Computed values

Compound & Space group & System & Functional & Remark & Result \\
\hline
Mg$_4$PtSi$_2$ & R-3m & point defect Zn$_{\mathrm{Pt}}$, 1 in 4 & MS-B86bl & - & DOS near E$_F$ (about ±0.4 eV) 0.299 states/eV per atom \\
IrRhIn$_2$ & Fm-3m & point defect Co$_{\mathrm{Ir}}$, 1 in 8 & DFT (PBEsol) & - & DOS near E$_F$ (about ±0.4 eV) 0.507 states/eV per atom; spin polarization near the Fermi level 1.32 %; maximum atom-resolved spin moment 0.817 μB \\
Y6BiSe5 & C2/m & neutral B interstitial, 36-atom cell & r2SCAN meta-GGA & - & DOS near E$_F$ (about ±0.4 eV) 0.408 states/eV per atom \\
WC-type niobium mononitride & - & point defect Zn$_{\mathrm{Nb}}$, 12.5% Zn & DFT (PBEsol) & - & DOS near E$_F$ (about ±0.4 eV) 0.418 states/eV per atom \\
MgIr$_2$In & P4/mmm & neutral point defect V$_{\mathrm{In}}$, 32-atom cell & r2SCAN meta-GGA & - & DOS near E$_F$ (about ±0.4 eV) 0.497 states/eV per atom \\
AgCuGa & P-6m2 & - & optPBE-vdW & - & DOS near E$_F$ (about ±0.4 eV) 0.295 states/eV per atom \\
B20 PdAl & - & point defect Cd$_{\mathrm{Al}}$, 1 in 16 & HSE06 hybrid DFT & - & DOS near E$_F$ (about ±0.4 eV) 0.262 states/eV per atom \\
ordered Zr$_{0.2}$Ti$_{0.8}$N & I4/m & - & rSCAN & - & DOS near E$_F$ (about ±0.4 eV) 0.420 states/eV per atom \\
LaOsGe$_3$ & I4mm & - & DFT (PBEsol) & - & DOS near E$_F$ (about ±0.4 eV) 0.370 states/eV per atom \\
HfPtTe$_4$ & P-3m1 & - & HSE06 hybrid DFT & doubtful & DOS near E$_F$ (about ±0.4 eV) 0.155 states/eV per atom \\
Ru2Al3 & I4/mmm & Ag substituting for Al (next to 6 Al and 8 Ru), 1 in 15 & optB88-vdW & - & DOS near E$_F$ (about ±0.4 eV) 0.353 states/eV per atom \\
Nb3WS8 & Cm & Ta substituting for Nb (site 2 of 3), 1 in 9 & MS-PBEl & - & DOS near E$_F$ (about ±0.4 eV) 0.538 states/eV per atom \\